DFT results

cubic MnRu (Pm3̄m) by GW (G₀W₀@PBE) -> average DOS within approximately ±0.2 eV of the Fermi level 0.632 states/eV per atom, spin polarization near E_F 78.23 %
orthorhombic Al₅Pd₃Ru₃Sn (Cmm2) by MS-PBEl -> average DOS within approximately ±0.4 eV of the Fermi level 0.227 states/eV per atom
tetragonal Fe₃Rh₄Si (I4/mmm) by PET-OMat-S (machine-learned potential) -> G_VRH 72.17 GPa, E_VRH 192.7 GPa, max. Γ phonon freq. (computed cell) 315.8 cm^-1, Poisson's ratio (Hill) 0.335, v_L (polycrystal) 5.547 km/s, aggregate shear-wave velocity V_S 2.764 km/s
monoclinic C₂I₄O₂Pt₂ (C2/c) by r2SCAN+D3(BJ) -> atomic volume 29 Å³ per atom
CrAu3 (Pm-3m) by TM -> average DOS within approximately ±0.2 eV of the Fermi level 0.462 states/eV per atom, mean Fermi velocity ⟨v_F⟩ 5.054 10⁵ m/s, spin polarization near E_F 3.24 %, largest local spin magnetic moment μ_spin 3.789 μ_B
tetragonal AgNi (P4/mmm) by EAM (force field) (remark: without LO-TO splitting) -> highest Γ-point phonon frequency 223 cm^-1
Co4InSn2Sb (I4/mmm) by LDA -> average DOS within approximately ±0.2 eV of the Fermi level 0.781 states/eV per atom
InGa4P2As3 (Imm2), -4.5% biaxial strain in the (001) plane by PBEsol -> atomic volume 21 Å³ per atom
tetragonal Au₈Pd (I4/mmm) by SG4 -> average DOS within approximately ±0.2 eV of the Fermi level 0.290 states/eV per atom
hexagonal Ir₆TaW (P6̄m2), (0001)-plane biaxial strain: -1% by r2SCAN -> atomic volume 14 Å³ per atom
tetragonal ordered Sn₀.₂₅Ge₀.₇₅ (P4̄m2) by mBEEF -> E_form 0.1 eV per atom
tetragonal CuIn₃Lu₄ (P4/mmm) by PET-OMat-S (machine-learned potential) -> atomic volume 24 Å³ per atom
tetragonal AgHfMgNb (P4mm) by optB88-vdW (remark: doubtful: it includes the strain energy of another functional's geometry) -> E_form 0.0 eV per atom
triclinic C₆H₄ClN₃ (P1̄), under an applied pressure of 1.5 GPa by PBEsol+D3(BJ) (remark: doubtful) -> orientationally averaged effective hole mass (harmonic average) 3.810 m₀
gamma-manganese sulfide (P6₃mc), under an applied pressure of 3 GPa by PBEsol (remark: not the ground state) -> calculated band gap 0.0 eV
rhombohedral ordered AlP₀.₅As₀.₅ (R3m), (101̄0)-plane biaxial strain: -2.4% by LDA -> calculated minimum vertical band gap 1.907 eV